Computed values

reactant complex of the gas-phase ligand exchange Ir(Me-amd)(CO)2 + BH3 → IrH(CO)2 + BH2N(C(CH3)(NCH3))(CH3), singlet; Me-amd: N,N'-dimethylacetamidinate by ωB97X-D3(BJ) => entropy at 298 K and 1 bar relative to the separated reactants -171.5 J/(mol K), total Hirshfeld charge on the first reactant's atoms 0.43 e
the product complex of the gas-phase protolysis Rh(Me-amd)(CO)2 + HCl → RhCl(CO)2 + HMe-amd, singlet; HMe-amd: N,N'-dimethylacetamidine, Me-amd: N,N'-dimethylacetamidinate by ωB97X-D3(BJ) => entropy at 298 K and 1 bar relative to the separated reactants -141.1 J/(mol K), total Hirshfeld charge on the first reactant's atoms 0.27 e
intermediate of the gas-phase ligand exchange Pt(MeCp)(CH3)3 + AlCl3 → Pt(CH3)3Cl + Al(MeCp)Cl2, singlet, with both the old and the new bonds by ωB97X-D3(BJ) => entropy at 298 K and 1 bar relative to the separated reactants -197.6 J/(mol K), Pt-Cl distance (additional bond between the two reactants) 2.60 Å, Pt-Cl Mayer bond order (additional bond between the two reactants) 0.26, total Hirshfeld charge on the first reactant's atoms 0.17 e
the product complex of the gas-phase reaction Hf(CH3O)(MeCp)2(CH3) + SiH(NH2)3 → HfH(CH3O)(MeCp)2 + Si(CH3)(NH2)3, singlet; second reactant: a molecular model of a hydride on nitride; surface modeled: silicon nitride by ωB97X-D3(BJ) => entropy at 298 K and 1 bar relative to the separated reactants -182.7 J/(mol K), total Hirshfeld charge on the first reactant's atoms 0.14 e
the reactant complex of the gas-phase insertion NbI5 + SiCl2 → Nb(SiCl2I)I4, singlet by ωB97X-D3(BJ) => entropy at 298 K and 1 bar relative to the separated reactants -171.9 J/(mol K), Nb-Cl distance (additional bond between the two reactants) 2.59 Å, Nb-Cl Mayer bond order (additional bond between the two reactants) 0.59, total Hirshfeld charge on the first reactant's atoms 0.13 e
the reactant complex of the gas-phase abstraction Ni(dmap)2 + H → Ni(CH3N(CH3)CH2C(CH3)O)(dmap) + H2, doublet; dmap: 1-dimethylamino-2-propoxide by ωB97X-D3(BJ) => entropy at 298 K and 1 bar relative to the separated reactants -85.6 J/(mol K), Ni-H distance (additional bond between the two reactants) 1.44 Å, Ni-H Mayer bond order (additional bond between the two reactants) 0.91, total Hirshfeld charge on the first reactant's atoms 0.04 e, net spin population on the first reactant's atoms 0.96
intermediate in the gas-phase exchange of ligands between MoI4 and AlCl3 to give MoClI3 and AlCl2I, triplet, with both the old and the new bonds by ωB97X-D3(BJ) => entropy at 298 K and 1 bar relative to the separated reactants -158.3 J/(mol K), total Hirshfeld charge on the first reactant's atoms 0.18 e, net spin population on the first reactant's atoms 1.94
prereaction complex for the ligand exchange Co(CH2CHCH2)(CO)3(g) + Al(CH3)2Cl(g) → CoCl(CO)3(g) + Al(CH2CHCH2)(CH3)2(g), singlet by ωB97X-D3(BJ) => entropy at 298 K and 1 bar relative to the separated reactants -192.4 J/(mol K), Co-Al distance (additional bond between the two reactants) 2.78 Å, Co-Al Mayer bond order (additional bond between the two reactants) 0.24, total Hirshfeld charge on the first reactant's atoms 0.29 e
initial complex formed between Ru(CH2CHCHCH2)(CO)2 and Si2H6 in the gas phase before the oxidative-addition step that yields Ru(CH2CHCHCH2)(SiH3)2(CO)2, singlet by ωB97X-D3(BJ) => entropy at 298 K and 1 bar relative to the separated reactants -175.2 J/(mol K), Ru-H distance (additional bond between the two reactants) 1.64 Å, Ru-H Mayer bond order (additional bond between the two reactants) 0.56, total Hirshfeld charge on the first reactant's atoms 0.17 e
intermediate of the gas-phase reaction Hf(N(CH3)2)3Cp + HOSiH2OSiH2OH → Hf(OSiH2OSiH2OH)(N(CH3)2)3 + CpH, singlet, whose only reacting bonds are the old H-O and the new Hf-O and the new H-C, off the path; path: proton relay through the neighboring OH; second reactant: a molecular model of a pair of neighbouring silanols; surface modeled: silica by ωB97X-D3(BJ) => entropy at 298 K and 1 bar relative to the separated reactants -200.3 J/(mol K), Hf-O distance (additional bond between the two reactants) 2.02 Å, Hf-O Mayer bond order (additional bond between the two reactants) 0.81, total Hirshfeld charge on the first reactant's atoms 0.18 e
reactant complex of the gas-phase reaction Al(CH3)3 + Si(OH)3(Si(OH)3) → Al(Si(OH)3)(CH3)2 + Si(OH)3(CH3), singlet; second reactant: a molecular model of an oxygen vacancy, which is an Si-Si bond; surface modeled: silica by ωB97X-D3(BJ) => entropy at 298 K and 1 bar relative to the separated reactants -181.1 J/(mol K), Al-O distance (additional bond between the two reactants) 1.99 Å, Al-O Mayer bond order (additional bond between the two reactants) 0.45, total Hirshfeld charge on the first reactant's atoms -0.23 e
reactant complex of the gas-phase protolysis Ir(acac)3 + HCl → Ir(acac)2Cl + Hacac, singlet; Hacac: acetylacetone (enol), acac: acetylacetonate by ωB97X-D3(BJ) => entropy at 298 K and 1 bar relative to the separated reactants -121.5 J/(mol K), total Hirshfeld charge on the first reactant's atoms 0.08 e
pre-reactive complex of MoOF4 and CH3OH in their gas-phase addition to form Mo(CH3O)(OH)F4, singlet by ωB97X-D3(BJ) => entropy at 298 K and 1 bar relative to the separated reactants -149.6 J/(mol K), total Hirshfeld charge on the first reactant's atoms -0.23 e
intermediate of the gas-phase ligand exchange Ru(EtCp)2 + AlCl3 → Ru(EtCp)Cl + Al(EtCp)Cl2, singlet, with both the old and the new bonds by ωB97X-D3(BJ) => entropy at 298 K and 1 bar relative to the separated reactants -174.0 J/(mol K), total Hirshfeld charge on the first reactant's atoms 0.31 e
reactant complex of the gas-phase oxidative addition Ir(C2H4)Cp + NH3 → IrH(C2H4)(NH2)Cp, singlet by ωB97X-D3(BJ) => entropy at 298 K and 1 bar relative to the separated reactants -147.6 J/(mol K), total Hirshfeld charge on the first reactant's atoms -0.27 e
encounter complex in the gas-phase protolytic reaction of BCl3 with CH3CH(CH3)OH yielding BCl2OCH(CH3)2 and HCl, singlet by ωB97X-D3(BJ) => entropy at 298 K and 1 bar relative to the separated reactants -170.2 J/(mol K), total Hirshfeld charge on the first reactant's atoms -0.38 e
the product complex of the gas-phase silylation GaF3 + Si2H6 → Ga(SiH3)F2 + SiH3F, singlet by ωB97X-D3(BJ) => entropy at 298 K and 1 bar relative to the separated reactants -124.9 J/(mol K), total Hirshfeld charge on the first reactant's atoms -0.28 e
reactant complex of the gas-phase oxidative addition Rh(EtCp) + SiH2Cl2 → Rh(SiH2Cl)(EtCp)Cl, triplet by ωB97X-D3(BJ) => entropy at 298 K and 1 bar relative to the separated reactants -178.6 J/(mol K), Rh-H distance (additional bond between the two reactants) 1.61 Å, Rh-H Mayer bond order (additional bond between the two reactants) 0.62, total Hirshfeld charge on the first reactant's atoms 0.23 e, net spin population on the first reactant's atoms 1.85
initial complex formed between Ru(CO)4 and SiH2Cl2 in the gas phase before the oxidative-addition step that yields Ru(SiH2Cl)Cl(CO)4, singlet by ωB97X-D3(BJ) => entropy at 298 K and 1 bar relative to the separated reactants -161.3 J/(mol K), total Hirshfeld charge on the first reactant's atoms -0.10 e
reactant complex of the gas-phase reaction C6H5NH2 + Si(OH)3(Si(OH)3) → SiH(OH)3 + Si(OH)3(NHC6H5), singlet; second reactant: a molecular model of an oxygen vacancy, which is an Si-Si bond; surface modeled: silica by ωB97X-D3(BJ) => entropy at 298 K and 1 bar relative to the separated reactants -178.0 J/(mol K), total Hirshfeld charge on the first reactant's atoms 0.16 e
pre-reaction complex of the gas-phase reaction Si(OCH3)3(CH2CH2CH3) + Si(CH3)(OSiH3)3 → Si(CH3)(OCH3)2(CH2CH2CH3) + Si(OCH3)(OSiH3)3, singlet; second reactant: a molecular model of a methyl; surface modeled: a low-k organosilicate by ωB97X-D3(BJ) => entropy at 298 K and 1 bar relative to the separated reactants -196.3 J/(mol K), total Hirshfeld charge on the first reactant's atoms 0.08 e
the product complex of the gas-phase ligand exchange Ru(Me-amd)2(CO)2 + BH3 → RuH(Me-amd)(CO)2 + BH2N(C(CH3)(NCH3))(CH3), singlet; Me-amd: N,N'-dimethylacetamidinate by ωB97X-D3(BJ) => entropy at 298 K and 1 bar relative to the separated reactants -205.8 J/(mol K), Ru-B distance (additional bond between the two reactants) 2.58 Å, Ru-B Mayer bond order (additional bond between the two reactants) 0.28, Ru-H distance (additional bond between the two reactants) 1.78 Å, Ru-H Mayer bond order (additional bond between the two reactants) 0.34, N-B distance (additional bond between the two reactants) 1.55 Å
intermediate of the gas-phase reaction CoCp(CO)2 + Si(CH3)(OSiH3)3 → Co(CH3)(CO)2 + Si(OSiH3)3(cyclo[CHCHCHCHCH]), singlet, whose only reacting bonds are the old Co-C and the new Co-C; second reactant: a molecular model of a methyl; surface modeled: a low-k organosilicate by ωB97X-D3(BJ) => entropy at 298 K and 1 bar relative to the separated reactants -201.2 J/(mol K), Co-Si distance (additional bond between the two reactants) 2.16 Å, Co-Si Mayer bond order (additional bond between the two reactants) 0.82, total Hirshfeld charge on the first reactant's atoms 0.15 e
product complex of the gas-phase ligand exchange Ru(Me-amd)2(CO)2 + AlH3 → RuH(Me-amd)(CO)2 + AlH2(Me-amd), singlet; Me-amd: N,N'-dimethylacetamidinate by ωB97X-D3(BJ) => entropy at 298 K and 1 bar relative to the separated reactants -199.9 J/(mol K), N-Al distance (additional bond between the two reactants) 1.89 Å, N-Al Mayer bond order (additional bond between the two reactants) 0.77, total Hirshfeld charge on the first reactant's atoms 0.18 e
reactant complex of the gas-phase oxidative addition MoCp(CO)(NO) + Si2H6 → Mo(SiH3)2Cp(CO)(NO), singlet by ωB97X-D3(BJ) (ωB97X-V for some structures) => entropy at 298 K and 1 bar relative to the separated reactants -174.0 J/(mol K)
reactant complex of the gas-phase oxidative addition Rh(C2H4)Cp + H2O → RhH(C2H4)Cp(OH), singlet by ωB97X-D3(BJ) => entropy at 298 K and 1 bar relative to the separated reactants -142.4 J/(mol K), total Hirshfeld charge on the first reactant's atoms -0.16 e
reactant complex of the gas-phase abstraction Ru(dmbd)(CO)3 + OH → Ru(CH3C(CH2)C(CH2)CH2)(CO)3 + H2O, doublet; dmbd: 2,3-dimethylbutadiene by ωB97X-D3(BJ) => entropy at 298 K and 1 bar relative to the separated reactants -127.8 J/(mol K), Ru-O distance (additional bond between the two reactants) 2.47 Å, Ru-O Mayer bond order (additional bond between the two reactants) 0.45, total Hirshfeld charge on the first reactant's atoms 0.27 e, net spin population on the first reactant's atoms 0.60
entrance-channel complex for gas-phase formation of Ru(SiH2Cl)Cl(CO)3 from RuCl2(CO)3 and SiH2 by insertion, singlet by ωB97X-D3(BJ) => entropy at 298 K and 1 bar relative to the separated reactants -166.1 J/(mol K), Ru-H distance (additional bond between the two reactants) 1.72 Å, Ru-H Mayer bond order (additional bond between the two reactants) 0.49, total Hirshfeld charge on the first reactant's atoms 0.07 e
pre-reaction complex of the gas-phase reaction HfCl4 + C6H5OH → Hf(OC6H5)Cl3 + HCl, singlet; second reactant: a molecular model of a phenolic hydroxyl; surface modeled: an oxidised carbon mask, or a resist by ωB97X-D3(BJ) => entropy at 298 K and 1 bar relative to the separated reactants -154.4 J/(mol K), total Hirshfeld charge on the first reactant's atoms -0.21 e
pre-reaction complex for the gas-phase abstraction reaction SiH2Cl2 + O → SiHCl2 + OH, triplet by ωB97X-D3(BJ) => entropy at 298 K and 1 bar relative to the separated reactants -93.3 J/(mol K), total Hirshfeld charge on the first reactant's atoms -0.04 e, net spin population on the first reactant's atoms 0.04
the reactant complex of the gas-phase addition VOCl3 + NH3 → V(NH2)(OH)Cl3, singlet by ωB97X-D3(BJ) => entropy at 298 K and 1 bar relative to the separated reactants -142.9 J/(mol K), total Hirshfeld charge on the first reactant's atoms -0.29 e
the reactant complex of the gas-phase reaction MoCl5 + Si(NH2)4 → Mo(NH2)Cl4 + SiCl(NH2)3, doublet; second reactant: a molecular model of an amino group; surface modeled: silicon nitride by ωB97X-D3(BJ) => entropy at 298 K and 1 bar relative to the separated reactants -179.4 J/(mol K), total Hirshfeld charge on the first reactant's atoms -0.17 e, net spin population on the first reactant's atoms 1.00